Calculated properties

formula, case, method, remark, Ea (from the adsorbed state) [eV], transition-state energy relative to the separated reactants [eV], "Ea,rev (from adsorbed products) [eV]", "effective activation energy Ea,eff (largest rise from any state to any subsequent state, desorption included) [eV]"
SiO2 (amorphous) with 2.1 × 10¹⁴ OSiMe3/cm² and 2.1 × 10¹⁴ OH/cm², "etch step (*O)3Si(OH) + HF(g) + H2O(g) → (*O)3SiF + H2O(g) + H2O(g) (HF replacing OH, with H2O as the proton's relay), four-coordinate Si site, Si-O = 1.60/1.61/1.62/1.65 Å in the initial state, 1.62 Å bond dissociates, 1.45 nm² periodic cell", HSE06-D3(BJ)//r²SCAN+rVV10 with a CCSD(T) cluster correction, r2SCAN+rVV10 missed its lab check on barriers; one patch of a glass that a learned potential made; one site of one small amorphous model, 0.97, -0.02, 1.04, 1.05